Calculated properties

HLE17 gives tetragonal Ga₂InYN₄ in I-4 ((001)-plane biaxial strain: -2.4%) a calculated smallest valence-to-conduction band gap at the same k-point of 2.165 eV.